DFT results

clean (001) face of TiSi2 in the C54 structure, C atom (bonded to H and 2 C; 3.0 Å above the adsorbate-free surface's top heavy atom) of intact adsorbed pyridine, adsorbed at an areal density of 0.64/nm²; r²SCAN ΔSCF on r²SCAN+rVV10 geometries (remark: not checked against measurements; the thin slab distorts; the surface is metastable, as it has a lower form); core-level C 1s binding-energy shift (relative to C bonded to H and 2 C in gaseous pyridine, 1.39 and 1.39 Å from its heavy neighbours, after adding the adsorbate-free surface's work function): -2.91 eV; initial-state part of the C 1s shift (relative to C bonded to H and 2 C in gaseous pyridine, 1.39 and 1.39 Å from its heavy neighbours, after adding the adsorbate-free surface's work function): 0.39 eV; final-state (screening) part of the C 1s shift (relative to C bonded to H and 2 C in gaseous pyridine, 1.39 and 1.39 Å from its heavy neighbours, after adding the adsorbate-free surface's work function): -3.30 eV